Calculated properties

Task: estimate the r²SCAN+rVV10 result for GeTe (space group R-3m).
Answer: E_f -0.03 eV atom⁻¹
As measured, GeTe (R3m) has a formation enthalpy of -33.5 kJ/mol.